Formula & Space group & Case & Functional & Remark & Result \\
\hline
Hf$_2$TaPt$_9$ & P4/mmm, tetragonal & - & vdW-DF3-opt1 & - & D(E) averaged from about 0.4 eV below to about 0.4 eV above E$_F$ 0.644 states/eV per atom \\
La3Ag3Zn8 & C2/m & - & vdW-DF & - & D(E) averaged from about 0.4 eV below to about 0.4 eV above E$_F$ 0.564 states/eV per atom \\
CaTaNi$_6$ & P4/mmm, tetragonal & - & N12 & - & D(E) averaged from about 0.4 eV below to about 0.4 eV above E$_F$ 0.798 states/eV per atom \\
Y8PtGe3Te4 & R-3m & Lu substituting for Y (next to 3 Ge and 3 Te), 1 in 16 & DFT-PBEsol & - & D(E) averaged from about 0.4 eV below to about 0.4 eV above E$_F$ 0.417 states/eV per atom \\
Zr$_2$Cu$_2$Zn & P4/mbm, tetragonal & neutral missing zirconium atom (v$_{\mathrm{Zr}}$), 30-atom host supercell & DFT-r2SCAN & - & D(E) averaged from about 0.4 eV below to about 0.4 eV above E$_F$ 0.862 states/eV per atom \\
gamma′-TaCo$_3$ & - & - & HSE03 & - & D(E) averaged from about 0.4 eV below to about 0.4 eV above E$_F$ 0.439 states/eV per atom \\
Y$_5$As$_3$ & P$\bar{3}$1m, trigonal & - & AM05 & - & D(E) averaged from about 0.4 eV below to about 0.4 eV above E$_F$ 0.727 states/eV per atom \\
AgInSn & P2/m, monoclinic & neutral missing indium atom (v$_{\mathrm{In}}$), 24-atom host supercell & DFT-HSE06 & - & D(E) averaged from about 0.4 eV below to about 0.4 eV above E$_F$ 0.345 states/eV per atom \\
Ti$_5$Ta$_3$C$_4$ & R3m, rhombohedral & - & TM & doubtful: the average over energy may be far from the value at the Fermi level itself, and can even change the other way & D(E) averaged from about 0.4 eV below to about 0.4 eV above E$_F$ 0.645 states/eV per atom \\
ordered Hf$_{0.5}$Ti$_{0.5}$Ni$_2$ & F$\bar{4}$3m, cubic & neutral titanium on the nickel site (Ti$_{\mathrm{Ni}}$), 24-atom host supercell & DFT-PBEsol & - & D(E) averaged from about 0.4 eV below to about 0.4 eV above E$_F$ 1.072 states/eV per atom \\
TiV$_2$SnO & Cmcm, orthorhombic & - & optPBE-vdW & - & D(E) averaged from about 0.4 eV below to about 0.4 eV above E$_F$ 0.706 states/eV per atom \\
FeGa5 & I4/mcm & Mn substituting for Fe, 1 in 8 & BEEF-vdW & - & D(E) averaged from about 0.4 eV below to about 0.4 eV above E$_F$ 0.546 states/eV per atom; degree of spin polarisation around E$_F$ -33.17 %; net spin magnetization integrated over the cell 10.02 μ_B; maximum site-projected spin moment 2.003 μ_B \\
rock-salt HfC & Fm-3m & Ag substituting for Hf, 1 in 16 & TM & - & D(E) averaged from about 0.4 eV below to about 0.4 eV above E$_F$ 0.204 states/eV per atom \\
Zn$_3$GeSb$_4$ & I$\bar{4}$2m, tetragonal & neutral germanium on the zinc site (Ge$_{\mathrm{Zn}}$) (site 1 of 2), 32-atom host supercell & DFT-PBEsol & - & D(E) averaged from about 0.4 eV below to about 0.4 eV above E$_F$ 0.387 states/eV per atom \\
Hf$_5$Cu$_3$ & P4/mmm, tetragonal & neutral copper on the hafnium site (Cu$_{\mathrm{Hf}}$) (8-fold site), 32-atom host supercell & DFT-PBEsol & - & D(E) averaged from about 0.4 eV below to about 0.4 eV above E$_F$ 0.730 states/eV per atom \\
V4In2CN & P-3m1 & O substituting for N, 1 in 4 & DFT-PBEsol & - & D(E) averaged from about 0.4 eV below to about 0.4 eV above E$_F$ 0.788 states/eV per atom \\
theta-Al$_2$Cu & - & magnesium substituting for copper (Mg$_{\mathrm{Cu}}$), 12.5% Mg doping & HSEsol & doubtful: the k-mesh, or the interpolation on it, may be too coarse & D(E) averaged from about 0.4 eV below to about 0.4 eV above E$_F$ 0.285 states/eV per atom \\
TaNb$_3$W$_2$C$_3$ & P3m1, trigonal & neutral tantalum on the tungsten site (Ta$_{\mathrm{W}}$) (site 1 of 2), 36-atom host supercell & DFT-PBEsol & - & D(E) averaged from about 0.4 eV below to about 0.4 eV above E$_F$ 0.391 states/eV per atom \\
La$_2$PtAl$_3$ & R$\bar{3}$m, rhombohedral & tin substituting for aluminum (Sn$_{\mathrm{Al}}$), 1 out of 12 & DFT-HSE06 & - & D(E) averaged from about 0.4 eV below to about 0.4 eV above E$_F$ 0.472 states/eV per atom \\
LaNiGe$_3$ & I4mm, tetragonal & - & r2SCAN+SOC & - & D(E) averaged from about 0.4 eV below to about 0.4 eV above E$_F$ 0.250 states/eV per atom \\
Sr5Al6 & P-6m2 & - & DFT-PBEsol & - & D(E) averaged from about 0.4 eV below to about 0.4 eV above E$_F$ 0.602 states/eV per atom \\
Sn$_5$Ge$_4$Si$_3$ & Cm, monoclinic & thallium substituting for tin (Tl$_{\mathrm{Sn}}$) (next to 1 Ge and 3 Sn), 1 out of 15 & r2SCAN+rVV10+SOC & - & D(E) averaged from about 0.4 eV below to about 0.4 eV above E$_F$ 0.147 states/eV per atom \\
YRuZn2 & I4/mmm & neutral Zn vacancy, 32-atom cell & DFT-PBEsol & - & D(E) averaged from about 0.4 eV below to about 0.4 eV above E$_F$ 0.389 states/eV per atom \\
Ti$_4$AuC$_2$Sb & P$\bar{6}$m2, hexagonal & - & DFT-r2SCAN & - & D(E) averaged from about 0.4 eV below to about 0.4 eV above E$_F$ 0.615 states/eV per atom \\
Ta$_2$GaC MAX phase & P6$_3$/mmc, hexagonal & silver substituting for tantalum (Ag$_{\mathrm{Ta}}$), 1 out of 16 & rev-vdW-DF2 & - & D(E) averaged from about 0.4 eV below to about 0.4 eV above E$_F$ 0.358 states/eV per atom \\
Pt$_2$Te$_3$ & R$\bar{3}$m, rhombohedral & - & r2SCAN+D3(BJ) & - & D(E) averaged from about 0.4 eV below to about 0.4 eV above E$_F$ 0.288 states/eV per atom \\
CrPd5P & P4/mmm & - & DFT-r2SCAN & - & D(E) averaged from about 0.4 eV below to about 0.4 eV above E$_F$ 0.601 states/eV per atom; degree of spin polarisation around E$_F$ 64.14 %; maximum site-projected spin moment 3.571 μ_B \\
Hf$_2$Si & I4/mcm, tetragonal & sodium substituting for silicon (Na$_{\mathrm{Si}}$), 1 out of 8 & DFT-r2SCAN & - & D(E) averaged from about 0.4 eV below to about 0.4 eV above E$_F$ 0.489 states/eV per atom \\
Y$_4$Ni$_2$SnGe$_4$ & P$\bar{1}$, triclinic & gallium substituting for germanium (Ga$_{\mathrm{Ge}}$) (8-fold site), 1 out of 12 & SG4 & - & D(E) averaged from about 0.4 eV below to about 0.4 eV above E$_F$ 0.478 states/eV per atom \\
Ta$_4$AlC$_3$ & P6$_3$/mmc, hexagonal & gold substituting for aluminum (Au$_{\mathrm{Al}}$), 16.7% Au doping & DFT-PBEsol & - & D(E) averaged from about 0.4 eV below to about 0.4 eV above E$_F$ 0.252 states/eV per atom \\
CrMn2C & Cmcm & neutral Mn vacancy, 24-atom cell & revTPSS & - & D(E) averaged from about 0.4 eV below to about 0.4 eV above E$_F$ 0.982 states/eV per atom \\
Y2Zr2N3 & C2/m & - & OFR2 & - & D(E) averaged from about 0.4 eV below to about 0.4 eV above E$_F$ 0.380 states/eV per atom \\